DFT results

## In4AlAs2NSb2 [Cm]
PBEsol results
remark: doubtful: the cell and its end members may not have kept one structure
excess enthalpy over a mechanical mixture of Cm In4AlAs3Sb2 and Cm In4AlN3Sb2: 74.20 meV/atom